r2SCAN+U predicts that tetragonal MgMnUO6 [P42nm] has an electrons per atom (filled shells, Mn 3d) of 4.7, a band centre from the valence band top (filled shells, Mn 3d) of -3.97 eV, an electrons per atom (filled shells, U 6d) of 1.6, a band centre from the valence band top (filled shells, U 6d) of -3.72 eV, an electrons per atom (filled shells, U 5f) of 2.4 and a band centre from the valence band top (filled shells, U 5f) of -2.07 eV. r2SCAN meta-GGA predicts that orthorhombic WPt2 [Immm] (remark: metallic, and in good metals electrons carry most of the heat) has an electronic thermal conductivity by Wiedemann Franz at 300 K of 45 W/(m K), a bulk over shear modulus of 2.14, a longitudinal sound speed of 4.95 km/s, a transverse sound speed of 2.66 km/s, a mean sound speed of 2.97 km/s, a Debye temperature of 357 K and a minimum lattice thermal conductivity of 0.93 W/(m K).